Computed values

the reaction Zr(CH3NCH2)(N(CH3)2)2(Cp)* → Zr(N(CH3)2)2(Cp)* + CH3NCH2* on Si-terminated ZrSi2(021) (axes c < a < b) was studied in r²SCAN+rVV10//rev-vdW-DF2 (remark: this method puts whole depositions too far uphill), where its reaction energy (each species adsorbed separately) equals -0.60 eV.

Cl at the Σ7 (0001) twist GB in hcp Ru (one solute atom per 1.33 nm²) was studied in RPBE (remark: only its sign in r2SCAN was checked against measurements), where its Rice-Wang change in the work of separation per solute atom (negative if embrittling) (solute left where the cleavage finds it) equals -3.47 eV.